compound & system & method & remark & base-10 logarithm of the Arrhenius A factor for reaction from the adsorbed precursor state in s⁻¹ at 250 °C & lg(k/s⁻¹) for the reaction starting from the adsorbed state, 250 °C \\
\hline
amorphous SiO2 with 4.1 OH/nm² & reaction O-H* + Hf(MeCp)2Me(OMe) → O-Hf(MeCp)2Me* + MeOH (Hf(MeCp)2Me(OMe) = methoxo(methyl)bis(methylcyclopentadienyl)hafnium) at a full inhibitor layer of butylphosphonic acid (bound by BuPO3H2 + OH* → PC4H10O3* + H2O; 3.4 per nm²), less one molecule per cell,, surface cell area 1.45 nm², p = 10 Pa & transition-state theory on r2SCAN+rVV10 & not checked against measurements; a spectator ligand has slipped on or left its metal; from a constrained structure, not a true saddle; one patch of a glass that a learned potential made; the slab has a lower form; with estimated vibrations & 10.1 & -3.6 \\